Simulation summary

Compound & Space group & System & Method & Remark & Defect formation enthalpy ΔH$_f$ [eV] \\
\hline
Cu$_{11}$Sb$_3$ & Pm & neutral copper vacancy defect (VCu) (site 4 of 11), Cu-rich environment, 28 atoms per supercell & vdW-DF2 & doubtful: it includes the strain energy of another functional's geometry & -0.7 \\
La2Zn2In3 & P21/m & neutral In vacancy (6-fold site), 28-atom cell, from the pure elements & r2SCAN & - & 2.0 \\
GeRhSi$_2$Sr & I4mm & neutral strontium vacancy defect (VSr), 25-site supercell, all Δμ = 0 relative to the elemental phases & PBEsol & - & 3.8 \\
Ti2CGe & R-3m & neutral C interstitial, 28-atom cell, from the pure elements & MS2 & doubtful: it includes the strain energy of another functional's geometry & 1.6 \\
IrN$_3$Sr$_3$ & P6$_3$/m & neutral iridium interstitial (Ir$_{i}$), 28-site supercell, all Δμ = 0 relative to the elemental phases & MACE-MPA-0 (machine-learned potential) & - & 1.5 \\
CuSbSn & P3m1 & neutral tin vacancy defect (VSn), 27-site supercell, all Δμ = 0 relative to the elemental phases & PBEsol & doubtful & 1.3 \\
TiNi6Zn & P4/mmm & neutral Ti vacancy, 32-atom cell, from the pure elements & PBEsol & - & 4.3 \\
Ag$_4$Ba$_2$GaZn$_3$ & P-4m2 & neutral silver vacancy defect (VAg) (site 2 of 3), 30-site supercell, all Δμ = 0 relative to the elemental phases & r2SCAN & - & 0.6 \\
Al$_3$VZr$_2$ & R-3m & neutral vanadium vacancy defect (Va$_{V}$), 24-site supercell, all Δμ = 0 relative to the elemental phases & r2SCAN+D3(BJ)-ATM+SOC & doubtful: it includes the strain energy of another functional's geometry & 1.9 \\
Be4CoAl & F-43m & neutral Be-on-Al antisite, 48-atom cell, from the pure elements & TM & - & 1.1 \\
Au$_3$In$_2$Sb & C2/m & neutral interstitial hydrogen atom (H$_{i}$), 36-site supercell, all Δμ = 0 relative to the elemental phases & PET-OMAD-S (machine-learned potential) & - & 0.7 \\
Pt$_3$Se$_8$Sn & P2/m & neutral selenium on the platinum site (SePt) (site 3 of 3), 24-site supercell, all Δμ = 0 relative to the elemental phases & rev-vdW-DF2 & doubtful: it includes the strain energy of another functional's geometry & 1.5 \\
SrMnNiGe2 & I-4m2 & neutral Sr interstitial, 25-atom cell, from the pure elements & optPBE-vdW & doubtful: it includes the strain energy of another functional's geometry & 4.4 \\
AgCl$_6$Cs$_2$Fe & Fm-3m & neutral chlorine vacancy defect (VCl), 40-site supercell, all Δμ = 0 relative to the elemental phases & HSE06 & not the ground state; doubtful: it includes the strain energy of another functional's geometry & 1.7 \\
V2Ir3Zn & P4/mmm & neutral V vacancy, 24-atom cell, from the pure elements & optB88-vdW & doubtful: it includes the strain energy of another functional's geometry & 2.1 \\
AlAuHfNi & P-3m1 & neutral gold vacancy defect (VAu), 32-site supercell, all Δμ = 0 relative to the elemental phases & MACE-MPA-0 (machine-learned potential) & - & 1.6 \\
GaPtSi & F-43m & neutral silicon on the gallium site (SiGa), 48-site supercell, all Δμ = 0 relative to the elemental phases & r2SCAN+SOC & doubtful: it includes the strain energy of another functional's geometry & 0.0 \\
Ga$_2$Mg$_3$PdY$_3$ & P31m & neutral palladium on the gallium site (PdGa), 27-site supercell, all Δμ = 0 relative to the elemental phases & LDA & doubtful: it includes the strain energy of another functional's geometry & 0.1 \\
MnPdO4 & P21/c & neutral Pd vacancy, 36-atom cell, from the pure elements & BEEF-vdW & doubtful: it includes the strain energy of another functional's geometry & 3.3 \\
Al$_4$Ca$_3$Sn$_2$ & P31m & neutral calcium on the tin site (CaSn), 54-site supercell, all Δμ = 0 relative to the elemental phases & MS-PBEl & doubtful: it includes the strain energy of another functional's geometry & 2.6 \\
CSe$_3$Ta$_3$ & - & neutral carbon vacancy defect (VC) in a sheet, 28-site supercell, all Δμ = 0 relative to the elemental phases & PET-MAD-S 1.6 (machine-learned potential) & - & 3.0 \\
Ba$_3$Cu$_3$Si$_2$ & R-3m & neutral barium on the copper site (BaCu), 32-site supercell, all Δμ = 0 relative to the elemental phases & vdW-DF-cx & doubtful: it includes the strain energy of another functional's geometry & 1.5 \\
Au3Ag7Sn & P3m1 & neutral Ag-on-Au antisite, 33-atom cell, from the pure elements & PBEsol & - & 0.1 \\
K3TaSeTe3 & R3m & neutral Te-on-Ta antisite, 32-atom cell, from the pure elements & PBEsol & - & 2.0 \\
Rh$_3$Ti$_4$ & R-3 & neutral titanium vacancy defect (VTi) (next to 8 Ti), Rh-rich environment, 28 atoms per supercell & PET-MAD-S 1.6 (machine-learned potential) & - & -0.3 \\
LaSiZn & I4$_1$md & neutral silicon vacancy defect (VSi), 30-site supercell, all Δμ = 0 relative to the elemental phases & r2SCAN+D3(BJ) & - & 2.5 \\
MnNi$_5$P & P4/mmm & neutral phosphorus on the manganese site (PMn), 28-site supercell, all Δμ = 0 relative to the elemental phases & LDA & doubtful: it includes the strain energy of another functional's geometry & -1.1 \\
SbScSe$_2$Te & - & neutral tellurium on the antimony site (TeSb) (site 3 of 3) in a sheet, 30-site supercell, all Δμ = 0 relative to the elemental phases & HSE06 & doubtful: it includes the strain energy of another functional's geometry & 1.4 \\
IrNiScY & F-43m & neutral nickel on the iridium site (NiIr), 32-site supercell, all Δμ = 0 relative to the elemental phases & PBEsol & - & 1.0 \\
Cd$_2$Mg$_3$O$_7$Zn$_2$ & Cm & neutral zinc vacancy defect (VZn) (site 1 of 2), 42-site supercell, all Δμ = 0 relative to the elemental phases & PBEsol & - & 6.0 \\
C$_3$NbTaV & P3m1 & neutral tantalum on the niobium site (Ta$_{Nb}$) (site 2 of 2), 48-site supercell, all Δμ = 0 relative to the elemental phases & r2SCAN+rVV10+SOC & - & -0.1 \\
Ti2V2GeSi & P4mm & neutral Ge-on-Ti antisite (next to 4 Ge and 1 Si), 24-atom cell, from the pure elements & HSE06 & doubtful: it includes the strain energy of another functional's geometry & 3.8 \\